Computed values

When a Cl atom (in Cl5Ta; bonded to Ta; Cl-Ta 2.32 Å; one of 3 alike) of reacted TaCl5 (inserted into a surface Si-O bond) on dried amorphous SiO2, with strained, exposed Si and 1.4 free OH per nm² (coverage 0.69 per nm²) is calculated with HSE06 ΔSCF on r2SCAN+rVV10 geometries (remark: not checked against measurements; one small patch, and a learned potential made the glass; the surface is metastable, as it has a lower form; other products may be lower), the Cl 2p3/2 core-level shift vs. the mean of the non-equivalent Ta-bonded Cl sites in gaseous TaCl5 is -1.51 eV.